{"formula": "AlB2-type chromium diboride", "case": "+0.75% shear strain between [1-100] and [11-20]", "xc": "PBEsol", "lowest Γ-point phonon frequency excluding acoustic modes (imaginary reported as negative) [cm⁻¹]": 424.5}
{"formula": "Na2InNbO4", "sg": "I-42m", "xc": "r2SCAN+D3(BJ)", "lowest Γ-point phonon frequency excluding acoustic modes (imaginary reported as negative) [cm⁻¹]": -131.5, "average ε_∞": 4.110, "directionally averaged long-wavelength refractive index": 2.027, "Δn (n_e − n_o)": -0.038}
{"formula": "Pb7Se2Te5", "sg": "C2/m", "xc": "MACE-MPA-0 (machine-learned potential)", "lowest Γ-point phonon frequency excluding acoustic modes (imaginary reported as negative) [cm⁻¹]": 11.60}
{"formula": "Rb2HgSe2", "sg": "I4/mmm", "xc": "PBEsol", "lowest Γ-point phonon frequency excluding acoustic modes (imaginary reported as negative) [cm⁻¹]": 11.85, "average ε_∞": 3.564, "direction-averaged lattice contribution to the thermal conductivity at room temperature [W m⁻¹ K⁻¹]": 1.039, "phonon thermal conductivity perpendicular to the c-axis at room temperature [W m⁻¹ K⁻¹]": 1.194, "lattice contribution to the c-axis thermal conductivity at room temperature [W m⁻¹ K⁻¹]": 0.730, "mean κ_lat of the monoisotopic crystal at room temperature [W m⁻¹ K⁻¹]": 1.041}
{"formula": "KTaF6", "sg": "Fm-3m", "case": "on the lattice of RbTaF6", "xc": "PET-MAD-S 1.6 (machine-learned potential)", "lowest Γ-point phonon frequency excluding acoustic modes (imaginary reported as negative) [cm⁻¹]": 80.41}
{"formula": "BaBiAsO6", "sg": "P312", "xc": "BEEF-vdW", "lowest Γ-point phonon frequency excluding acoustic modes (imaginary reported as negative) [cm⁻¹]": 86.41}
{"formula": "8H-zinc(II) sulfide", "case": "-2.4% biaxial strain in the (10-10) plane", "xc": "r²SCAN", "lowest Γ-point phonon frequency excluding acoustic modes (imaginary reported as negative) [cm⁻¹]": 32.38}
{"formula": "BaSr3Zn4In4", "sg": "Pm", "xc": "PET-OMat-S (machine-learned potential)", "lowest Γ-point phonon frequency excluding acoustic modes (imaginary reported as negative) [cm⁻¹]": 41.51}